[r²SCAN] GaIr2 [P2/m], palladium dopant on an iridium site (next to 6 Ga and 7 Ir), 1 of 16 replaced: DOS near EF (about ±0.4 eV) = 0.508 states/eV per atom
[BEEF-vdW] Ag2Au2Sr [I4/mmm], palladium dopant on a silver site, 1 of 10 replaced: DOS near EF (about ±0.4 eV) = 0.333 states/eV per atom
[r²SCAN] SnIn3Pt2Ca2 [Cm], sodium dopant on a calcium site (next to 8 In, 3 Pt and 2 Sn), 1 of 8 replaced: lattice parameter a = 10.59 Å, unit-cell parameter b = 4.421 Å, lattice parameter c = 7.716 Å, mean dopant-site bond length (CN = 13) = 3.328 Å, per-atom volume change ΔV/V0 = -0.263 %
[r²SCAN] Ba2Pt6GeAs [R-3m]: DOS near EF (about ±0.4 eV) = 0.367 states/eV per atom
[PET-OMat-S (machine-learned potential)] (11-20)-oriented NiPdCo2 surface [P-6m2], thickness t = 5.1 Å: specific surface energy = 2.01 J/m2
[optB88-vdW] Al8Hf3Sc [Cm]: DOS near EF (about ±0.4 eV) = 0.365 states/eV per atom
[LDA] ilmenite-type LiNbO3 [R-3]: computed widest band gap in the vicinity of the Fermi level = 3.970 eV, computed ε(lowest unoccupied) − ε(highest occupied) = 3.970 eV [observed: LiNbO3 (trigonal, R3c): band gap 4.0 eV]
[PET-OMat-S (machine-learned potential)] Fe2La3B2N3 [I4/mmm]: bulk modulus = 135 GPa
[HSE12] (11-20)-oriented Cu2MgBa surface [P63/mmc], thickness t = 9.0 Å: electron work function = 2.80 eV
[PBEsol] NiCo2Ru [P-6m2], iron dopant on a ruthenium site, 1 of 9 replaced (remark: doubtful): total spin moment per cell = 31.44 μB
[r²SCAN] (110)-oriented Pt5Fe4 surface [I4/mmm], thickness t = 17.0 Å: electron work function = 4.77 eV
[LDA] 3R-gallium monoselenide, ruthenium dopant on a gallium site (site 2 of 2), 1 of 14 replaced: total spin moment per cell = 1 μB, highest spin magnetic moment among all atomic sites = 0.501 μB